At the PBEsol level, SrAg2Se2 (I4/mmm) shows a volume per atom of 22.6 Å³ per atom. According to AM05, Cu₂ZnBr₄ (P4̄2m) has an E_f of -0.48 eV per atom. According to MACE-MPA-0 (machine-learned potential), vanadium(IV) sulfide (Pa3̄) has a volume per atom of 16.1 Å³ per atom. According to MACE-MPA-0 (machine-learned potential), Ba₂CuAg₃O₄ (C2/m) has a volume per atom of 19.0 Å³ per atom. According to r2SCAN, Mg₄InGaAs₂N₈ (Pm) has an E_f of -0.58 eV per atom. According to r2SCAN, Ba2NiGe (R3m) has a density of electronic states g(E) within roughly 0.2 eV on either side of the Fermi level of 0.777 states/eV per atom, an average electron speed at the Fermi level of 2.641 10⁵ m/s, an unscreened plasma energy averaged over polarisation directions of 2.365 eV, a Drude ħω_p (ab-plane component) of 2.679 eV, a bare c-axis plasma frequency ωp,c of 1.556 eV and a bulk resistivity × MFP, directional mean of 39.05 10⁻¹⁶ Ω m². At the r2SCAN+D4 level, Ca₂CdO₃ (P3̄m1) shows a total (electronic + ionic) dielectric constant of 14.5. According to r2SCAN, LiSbTe₂ (R3̄m) (remark: without LO-TO splitting) has an ω_max(Γ) of 206 cm^-1.